Formula; Space group; System; lab value; Functional; Remark; Formation energy per atom [eV atom⁻¹]
GePt₂Si; P2₁/m, #11; -; -; PET-OMat-S (machine-learned potential); -; -0.57
O₄SiSn; P6₃, #173; -; -; PBE; -; -2.03
AgMnF₃ (silver manganese fluoride); R3̄, #148; -; -; PBE+U; -; -2.24
NbPtS4; C2/m; -; -; PET-MAD-S 1.6 (machine-learned potential); doubtful: it includes the strain energy of another functional's geometry; -0.72
ScMn₆Sn₃Si₃ (scandium manganese tin silicide); P6̄m2, #187; -; -; PET-OMat-S (machine-learned potential); -; -0.20
LuTaO₄ (lutetium tantalate); Cmmm, #65; -; -; PBE; -; -3.21
intermetallic CoAg; P6̄m2, #187; FM; -; PBEsol; -; 0.46
BiF₃ (bismuth fluoride); Fm3̄m, #225; -; formation enthalpy -904 kJ/mol (cubic); SevenNet-l3i5 (machine-learned potential); -; -2.23
B2 thorium monoantimonide; -; -; -; PET-OMat-S (machine-learned potential); -; -0.80
C₃Ge₄Si₄Sn₃; R3m, #160; -; -; r²SCAN+rVV10; -; 0.41
MgBi₂SnO₆ (magnesium bismuth tin oxide); Cm, #8; -; -; PBEsol; doubtful: it includes the strain energy of another functional's geometry; -1.70
intermetallic SnAl₂; P6₂22, #180; -; -; PBEsol; -; 0.15
HfN₈Si₅; I4̄, #82; -; -; PET-MAD-S 1.6 (machine-learned potential); -; -1.20
Ga₂In₂Se₃Te; P3m1, #156; -; -; PET-OMAD-S+D3(BJ) (machine-learned potential); -; -0.39
WSe₃ (tungsten triselenide); P2₁/c, #14; -; -; PBE; -; -0.13
Bi2PbSnO6; R-3; -; -; rSCAN; -; -1.41
SrCaCu₂Se₄ (strontium calcium copper selenide); P4/mmm, #123; -; -; PBE; -; -0.94
Pt3PdSiGe3; Pm; -; -; r²SCAN; -; -0.51
KMgLuH₆ (potassium magnesium lutetium hydride); P3m1, #156; -; -; r²SCAN; -; -0.27
InGaAl2N4; Pmm2; -; -; MACE-MPA-0+D3(BJ) (machine-learned potential); -; -0.91
I₂P₂SnZr; Pm, #6; -; -; MACE-MPA-0 (machine-learned potential); doubtful: it includes the strain energy of another functional's geometry; -0.40
TaWMo₂P₄ (tantalum tungsten molybdenum phosphide); Pmm2, #25; -; -; r²SCAN; -; -0.70
TiNbO₄ (titanium niobium oxide); P2₁/c, #14; -; -; PBE; -; -2.62
Hf₂NbTi₅Si₈ (hafnium niobium titanium silicide); Pmm2, #25; -; -; r²SCAN+SOC; doubtful: it includes the strain energy of another functional's geometry; -0.48